DFT results

Ni3Ti-type TiPt3, point defect Cu_Pt (site 2 of 2), site fraction 1/24; HSE06 (remark: doubtful: it includes the strain energy of another functional's geometry); energy of substitution 0.83 eV
ScNi2Cu4 [I4/mmm], Ta substituting for Sc, 1 in 4; WC (remark: doubtful: it includes the strain energy of another functional's geometry); energy of substitution 1.77 eV
trigonal NaCrSe2 [P-3m1, No. 164], point defect Co_Cr, site fraction 1/9; SevenNet-0 (machine-learned potential); energy of substitution 1.38 eV
ZrGe2O6 [C2/c], La substituting for Zr, 1 in 4; r²SCAN; energy of substitution 3.32 eV
cubic AgBC4N4 [P-43m, No. 215], point defect Al_N, site fraction 1/16; r²SCAN; energy of substitution 3.91 eV
hexagonal LaCu4Ga6 [P-6m2, No. 187], point defect Pb_Ga (12-fold site), site fraction 1/18; HSE06; energy of substitution 1.22 eV
trigonal Mo3S3Se2Te [P3m1, No. 156], point defect P_Te, site fraction 1/4; vdW-DF2; energy of substitution -0.23 eV
orthorhombic Sr2AuCu3Sn4 [C222, No. 21], point defect Ba_Sr, site fraction 1/6; SevenNet-l3i5 (machine-learned potential); energy of substitution -0.04 eV